DFT results

We ran optB88-vdW//rev-vdW-DF2 on the step CH₃CH₂I* → C₂H₅* + I* on hfac-precovered Ru(0001) (1.3 hfac/nm²) (1.59 nm² cell, hfac: hexafluoroacetylacetonate) (remark: not checked against measurements) and found that its reaction energy with each species adsorbed separately is -1.38 eV.
When a recoiling O atom in Si2N2O (sinoite structure, axes c < b < a, bonded to 2 Si, 200-atom cell at 0 K, kicked about 3° off [010], 74° from pointing at a bonded neighbour, on a line that passes 1.6 Å from the Si atom 0.4 Å ahead) is calculated with r2SCAN molecular dynamics (remark: this method missed its lab check in oxides), the minimum recoil energy to leave any persistent lattice defect is 18.0 eV and the threshold displacement energy for Frenkel pair formation (not necessarily involving the struck atom) is 18.0 eV.
We ran r2SCAN+rVV10 on rutile-structured TiO₂ with 1 erbium substituted for titanium and 1 interstitially incorporated hydrogen per 16 formula units (lowest arrangement found, stress-free, space group P1, the ideal rutile cell's axes a ≤ b) (remark: not checked against measurements; the rutile cell can't hold a distortion that may lower it; the cell is polar, so this may be a frozen ferroelectric's response; undoped rutile TiO2 comes out much too soft; includes local shifts around the defects) and found that its ionic polarisation (point-charge model, formal valences) is 6.7 μC cm⁻².
When Nb interstitial in hydrogenated amorphous silicon carbonitride (a-SiCN:H, 39 at.% H) (charge +1, Fermi level at mid-gap, mean over cells' lowest sites) is calculated with r2SCAN+rVV10 on r2SCAN geometries (remark: not checked against measurements; the glass is a bond-switching model), the solution energy relative to bulk Nb is 2.50 eV and the solution energy relative to an isolated Nb atom is -4.26 eV.